Calculated properties

- elpasolite Cs2NaUCl6, selenium-on-chlorine substitution, 16.7% Se: DFT (PBEsol) lattice constant a 10.83 Å, mean distance from the doped site to its 2 nearest neighbours 2.722 Å, change in volume per atom -0.414 %
- LiSnS2 in R-3m, (10-10) surface, 6.5 Å film: WC density of states within about 0.2 eV of the Fermi level 0.207 states/eV per atom